Computed values

Compound, Symmetry, Case, Functional, Remark, Result
Ge1 In2 S4, "Pnma, No. 62", "Mg dopant on an In site, site 4c at 0.12 0.25 0.64", DFT-HSE06, -, (−/+) charge transition level above the VBM 0.21 eV; (−/+) charge transition level below the CBM 1.09 eV
B1 S3 Tl3, "P21/m, No. 11", "Pb dopant on a Tl site, site 4f at 0.28 0.55 0.67", r2SCAN with HSE06 band edges, -, (0/+) charge transition level above the VBM 1.75 eV; (0/+) charge transition level below the CBM 0.01 eV
Ag1 Al1 Hg2 Te4, "I-42m, No. 121", La dopant on a Hg site, DD-RSH-CAM, -, (0/+) charge transition level above the VBM 1.21 eV; (0/+) charge transition level below the CBM 0.00 eV
CaSnO3, Pnma, Sb on Sn's site, DFT-HSE06, further charges may be stable, (0/+) charge transition level above the VBM 4.16 eV; (0/+) charge transition level below the CBM 0.02 eV
Ba3Si4P6, P21/m, "O on P's site, site 4f at 0.29 0.0 0.18", DFT-HSE06, -, (0/+) charge transition level above the VBM 1.08 eV; (0/+) charge transition level below the CBM 0.00 eV
HfO2, Pca21, Ta on Hf's site, PBE0, some electrons of Ta_Hf(-4) may be the host's own; some electrons of Ta_Hf(-5) may be the host's own; Ta_Hf(-5) may not be converged, (5−/4−) charge transition level above the VBM 6.12 eV
Sr2CaMoO6, P21/c, "O vacancy, site 4e at 0.36 0.23 0.05", DD-RSH-CAM, further charges may be stable, (+/2+) charge transition level above the VBM 3.76 eV; (+/2+) charge transition level below the CBM 1.21 eV
Ga2SiS, I-42d, Ga vacancy, r2SCAN with HSE06 band edges, further charges may be stable, (−/+) charge transition level above the VBM 0.45 eV; (−/+) charge transition level below the CBM 1.67 eV; (2−/−) charge transition level above the VBM 1.78 eV; (2−/−) charge transition level below the CBM 0.33 eV; (3−/2−) charge transition level above the VBM 1.92 eV; (3−/2−) charge transition level below the CBM 0.19 eV